Computed values

Rb2PbBr4 in C2/m / PBEsol / hole conductivity effective mass (directional harmonic mean): 1.493 m_e
SrCd2H6 in C2/m / GLLB-SC / hole conductivity effective mass (directional harmonic mean): 0.675 m_e
Ni3ZnO7 in R-3, +2% biaxial strain in the (0001) plane / PBEsol (remark: doubtful) / hole conductivity effective mass (directional harmonic mean): 5.492 m_e
Mg2TaN3 in C2/c, +1.5% uniaxial strain along [010], other dimensions held / PBEsol / hole conductivity effective mass (directional harmonic mean): 0.592 m_e / strain energy per atom: 1.562 meV atom⁻¹ / applied uniaxial stress (σ > 0 for tension): 2.910 GPa
orthorhombic InVO4 / PBEsol (remark: doubtful) / hole conductivity effective mass (directional harmonic mean): 1.417 m_e
Zr3Pt2NiSi3 in P3m1, on the lattice of Ti3Pt2NiSi3 / TASK / hole conductivity effective mass (directional harmonic mean): 1.280 m_e
In2Al2P3Sb in Cm / GAM (remark: doubtful) / hole conductivity effective mass (directional harmonic mean): 0.225 m_e
PtO2, sheet / PBEsol / hole conductivity effective mass (directional harmonic mean): 2.823 m_e / average two-dimensional elastic modulus E2D: 139.4 N/m
C4H5BrClN3 in P-1 / HISS (remark: doubtful) / hole conductivity effective mass (directional harmonic mean): 1.717 m_e
LiLa2FeO6 in R-3, -1% biaxial strain in the (11-20) plane / PBEsol (remark: not the ground state; doubtful) / hole conductivity effective mass (directional harmonic mean): 1.183 m_e
LiZrRhPb in F-43m / TASK / hole conductivity effective mass (directional harmonic mean): 0.487 m_e
Pb2Zn5S5Se2 in R3m, on the lattice of Cd2Zn5S5Se2 / SG4 / hole conductivity effective mass (directional harmonic mean): 0.685 m_e
orthorhombic Ta3N5, -0.5% biaxial strain in the (100) plane / PBEsol / hole conductivity effective mass (directional harmonic mean): 0.533 m_e / strain energy per atom: 0.738 meV atom⁻¹ / mean in-plane normal stress in the tension-positive convention: -1.831 GPa
PbTaNO2 in P4mm, on the lattice of CaTaNO2 / PBEsol / hole conductivity effective mass (directional harmonic mean): 0.293 m_e
Si2HCl5 in P21/c, +3.6% uniaxial strain along [001] / rVV10 / hole conductivity effective mass (directional harmonic mean): 2.591 m_e / strain energy per atom: 0.992 meV atom⁻¹ / applied uniaxial stress (σ > 0 for tension): 0.332 GPa
SnS2 in R-3m, at 4 GPa / r2SCAN / hole conductivity effective mass (directional harmonic mean): 0.615 m_e
C16H8N2 in P-1 / TASK / hole conductivity effective mass (directional harmonic mean): 3.266 m_e
LaSH in P-6m2 / LDA / hole conductivity effective mass (directional harmonic mean): 0.396 m_e
HgGaN3O6 in R3 / SG4 (remark: doubtful) / hole conductivity effective mass (directional harmonic mean): 2.151 m_e
PbGeSi4N8 in I-4, +1.5% shear strain between [100] and [001] / mBJ (remark: doubtful) / hole conductivity effective mass (directional harmonic mean): 1.652 m_e
Al4NPAs2 in P3m1 / r2SCAN (remark: doubtful: the gap is so narrow that the bands may be inverted) / hole conductivity effective mass (directional harmonic mean): 0.351 m_e
Ba2LaTaO6 in C2/m / PBEsol (remark: doubtful) / hole conductivity effective mass (directional harmonic mean): 1.431 m_e
ZnCd4Se2Te3 in Cm / PBEsol / hole conductivity effective mass (directional harmonic mean): 0.420 m_e
ZrS2 in P63mc, +1% biaxial strain in the (0001) plane / LDA / hole conductivity effective mass (directional harmonic mean): 0.835 m_e